Within RPBE//rev-vdW-DF2, *CH3CH(CH3)NCCH3 → *CH3CH(CH3)NCCH2 + *H on the Al/Ni-terminated NiAl(110) facet (remark: not checked against measurements) is found to have a reaction energy with each species adsorbed separately of 0.65 eV.
Within LAK on r²SCAN geometries, an O atom (bonded to 3 In and 1 Ga; 3.18 Å from the defect) at interstitial H (charge +1; as a hydroxyl; nearest metals In at 2.6 Å, In at 2.7 Å, In at 2.7 Å, Zn at 2.7 Å and Zn at 3.6 Å) in low-density non-crystalline InGaZnO4 (mass density 5.24 g/cm³) (remark: such values missed their lab check; a learned potential made the glass) is found to have a C_Q (e²qQ/h) of ¹⁷O of -2.48 MHz.
gaseous Ta(OMe) (name: methoxotantalum) was studied in r²SCAN-D4//ωB97X-D3(BJ) (remark: the singlet is spin-contaminated, so the true gap is probably about twice this), where its singlet–triplet electronic energy gap (ES − ET) equals 0.07 eV.
Within HSE06 (partly with r²SCAN force constants) + T-matrix and Boltzmann transport, magnesium at an interstitial site (Mg(i)) in zinc blende Ge0.5Si0.5 (ordered approximant, net defect charge +2 e, e-ph scattering omitted) (remark: the same calculation in r2SCAN missed its lab check on dopants that give free carriers; the real, disordered material conducts heat much less well) is found to have a 300 K lattice thermal conductivity at a defect density of 1E17 cm-3 of 133 W/(m K), a kL (300 K, defect conc. 1e18 cm⁻³) of 132 W/(m K), a lattice thermal conductivity at 300 K for a defect concentration of 1 × 10¹⁹ cm⁻³ of 124 W/(m K), a phononic thermal conductivity at 300 K with 1 × 10²⁰ defects per cubic centimeter of 88.6 W/(m K) and a lattice thermal conductivity κL (300 K, 1e21 defects/cm³) of 41.0 W/(m K).
Within LAK on r²SCAN geometries, an O atom (bonded to 1 In and 3 Zn at 1.90 to 2.18 Å) in a-In–Ga–Zn–O with cation ratio In:Ga:Zn = 2:1:3 (non-defective cell, melt-quench realization 1) (remark: such values missed their lab check; a learned potential made the glass) is found to have a C_Q (e²qQ/h) of ¹⁷O of 2.93 MHz.
the gas-phase dissociation AsH2Ph → AsHPh + H was studied in r²SCAN-D4//ωB97X-D3(BJ) (remark: not checked against measurements), where its bond dissociation energy (BDE) at 0 K equals 2.84 eV.
Interstitial P in wurtzite AlN in P63mc (with the pure elements as reservoirs) was studied in r²SCAN with HSE06 band edges (remark: a lower state may be missing; not checked against measurements), where its ΔHf (EF = E_VBM + Eg/2) equals 7.90 eV and its thermodynamically stable charge state at EF = E_VBM + Eg/2 equals 0.00 e.
Within PBE0-D3(BJ)//ωB97X-D3(BJ), the gas-phase electron-impact dissociative ionization e + SnCl3(O2CH) → SnCl2(O2CH)⁺ + Cl + 2e (remark: not checked against measurements) is found to have a thermochemical threshold Eth(0 K) of 11.38 eV.
Within transition-state theory on ωB97M(2)//PBE0-D3(BJ), the gas-phase reaction TiBr4 + NH3 → TiBr3(NH2) + HBr (remark: not checked against measurements; the barrier from the reactants' complex may be much higher) is found to have a log10 of the pseudo-first-order rate constant in s⁻¹ at 100 Pa of co-reactant and 200 °C of -7.1, a log10 of the pseudo-first-order rate constant in s⁻¹ at 100 Pa of co-reactant and 300 °C of -5.2 and a log10 of the pseudo-first-order rate constant in s⁻¹ at 100 Pa of co-reactant and 400 °C of -3.9.
the (101)[010] symmetric tilt grain boundary in C11b WSi2 (pulled along its normal at 0 K with the lateral lattice held, 24-site bicrystal 3.2 Å across at its narrowest with boundaries 12 Å apart, 450 eV cutoff, strain counted from the clean bicrystal's length) was studied in r2SCAN meta-GGA, where its distance between the Si-Si neighbours that the load stretches most (at 0% strain) equals 2.25 Å and its centre-to-nearest-nucleus radius of the biggest void at 0% elongation equals 2.1 Å.
Within HSE06 on r²SCAN geometries, an added Ga atom in hydrogenated amorphous silicon carbide with 42% H (SiC:H) (ensemble mean over amorphous models, lowest-energy site in each) (remark: not checked against measurements; the glass is a bond-switching model) is found to have a (0/+1) level relative to the valence band maximum of 1.70 eV.
an adatom of ruthenium on the Ru–Si-terminated (211) facet of RuSi in the CsCl structure (unreconstructed) was studied in r2SCAN meta-GGA (remark: this method missed its lab check on pure metals' adatoms; its lowest form is Ru on Si's site plus Si adatom; a lower path may exist; may include the magnetism of the slab's underside; uses lower magnetic states in which it wasn't relaxed; this ideal face wouldn't be stable in equilibrium), where its hopping barrier across [01-1] equals 1.77 eV, its Q⊥ (E_f + Em) for diffusion perpendicular to [01-1], stoichiometric crystal at 300 °C equals 3.84 eV and its diffusion barrier across [01-1] measured from the lowest-energy metastable state on the pathway equals 1.58 eV.